With a learned potential, on a structure that the potential relaxed and DFT didn't, we obtain for F4Li6O [C2/m] a volume of the MLFF-optimized structure without DFT optimization of 9.15 Å3/atom, a ΔE_f with both energy and relaxation from an ML potential instead of DFT of -2.801 eV per atom and a machine-learned force field energy above the hull of competing phases (MLFF-optimised geometry, not optimised by DFT) of 112 meV/atom.
Calculations on Ca2Ni3Mn2O12 [C2/m] with r2SCAN+U yield a largest local moment of 2.52 μB, a magnetic polarization J of 0.00 T and a magnetic energy difference ΔE = E_other − E_FM (lowest-energy other order) of -2 meV per magnetic atom.
Calculations on CaF6Mo [P42/nnm] with r2SCAN+U (remark: the magnetic order is undecided) yield a total magnetic moment per atom of 0.0 μB per atom.
With r2SCAN+D4, we obtain for (SCl3)(SO3Cl) [P3m1] a total magnetic moment per atom of 0.0 μB per atom.